[PBEsol+SOC] tetragonal La3Fe2B2N3(100) [I4/mmm, #139], t_film = 3.6 Å: work function = 2.56 eV
[DFT-PBEsol] trigonal MgZn5S5Te [P3m1, #156], V_Zn (q = 0) (site 2 of 5), supercell of 48 atoms (remark: doubtful): net spin moment of the cell = 0.222 μB, largest spin moment on one atom = 0.086 μB
[N12] high-pressure UO3(100), t_film = 7.8 Å: electron affinity = 5.32 eV
[DFT-r2SCAN] monoclinic BaAgAlSn2 [C2, #5]: volume = 27.1 Å³ per atom